When a Sb_Se center (site 5 of 6) in TaW₃S₂Se₆ (space group Pm, no. 6) (1 out of 12) is calculated with HSE06+D3(BJ), the density of electronic states g(E) within roughly 0.4 eV on either side of the Fermi level is 0.325 states/eV per atom.

When a neutral Cd vacancy in CdSnAs2 (space group P-4m2) (32-atom cell, from the pure elements) is calculated with PET-OMat-S (machine-learned potential), the energy of formation is 1.65 eV.

When a neutral V_Si center (site 4 of 5) in Sn₇Si₅ (tin silicide) (space group Pm, no. 6) (Si-rich limit, 24-atom supercell) is calculated with r²SCAN+rVV10 (remark: doubtful: it includes the strain energy of another functional's geometry), the energy of formation is 1.73 eV.

We ran PBEsol on an Ag_Cu center in Ba₂CuO₄ (barium copper oxide) (space group I4/mmm, no. 139) (1 out of 5) and found that its density of electronic states g(E) within roughly 0.4 eV on either side of the Fermi level is 0.622 states/eV per atom.

We ran PET-MAD-S 1.6 (machine-learned potential) on the Sc-Pt-Sn compound Sc₂PtSn (space group P2₁/m, no. 11) and found that its cell volume per atom is 20.8 Å³ per atom.

We ran r2SCAN on the (11-20) surface plane of Co-Ag-Cu compound Co₂Ag₃Cu (space group P3m1, no. 156) (6.7 Å thin film) and found that its workfunction is 4.25 eV.

We ran HSE06 on the (010) surface plane of Rb₂LiVS₄ (rubidium lithium vanadium sulfide) (space group Fddd, no. 70) (6.5 Å thin film) and found that its average nearest-neighbor distance is 2.426 Å, its separation of the film's two opposite outermost atomic planes is 4.913 Å and its minimum distance between any two atoms is 2.109 Å.

We ran r2SCAN on an I_S center (next to 4 Zn) in ordered Cd₀.₂Zn₀.₈S₀.₄Se₀.₆ (space group Imm2, no. 44) (1 out of 6) (remark: doubtful) and found that its substitution energy E_sub is 2.46 eV.

We ran HSE06+D3(BJ) on NaOsOCl4 (space group C2/m) (remark: doubtful) and found that its total magnetic moment per atom is 0.14 μB per atom.

We ran vdW-DF2 on a neutral Pt_Ge center in Zr₂PtGe₂ (zirconium platinum germanide) (space group P4/mbm, no. 127) (30-atom supercell) (remark: doubtful: the average over energy may be far from the value at the Fermi level itself, and can even change the other way) and found that its density of electronic states g(E) within roughly 0.4 eV on either side of the Fermi level is 0.502 states/eV per atom.

We ran rev-vdW-DF2 on ordered W₀.₅Mo₀.₅S₀.₅TeSe₀.₅ (space group Pm, no. 6) and found that its calculated VBM–CBM gap is 0.83 eV.

We ran PBEsol on the (110) surface plane of Pd₃Se (palladium selenide) (space group I-4, no. 82) (14.3 Å thin film) and found that its workfunction is 4.67 eV.

We ran r2SCAN on Cd substituting for Au in Cs5AuAs2 (space group R-3m) (1 in 4) (remark: doubtful) and found that its substitution energy E_sub is 1.27 eV.

We ran optB88-vdW on an As_Zn center (site 2 of 3) in modified spinel Zn₂SiO₄ (1 out of 8) and found that its substitution energy E_sub is 4.37 eV.

When Ba4Ta2O9 (space group P63/m) is calculated with optB86b-vdW (remark: doubtful: it includes the strain energy of another functional's geometry), the formation energy is -3.21 eV atom⁻¹.

When a neutral Zn vacancy (site 2 of 2) in Pd5AgZn4 (space group P4/mmm) (40-atom cell, from the pure elements) is calculated with r²SCAN+SOC (remark: doubtful: it includes the strain energy of another functional's geometry), the energy of formation is 1.82 eV.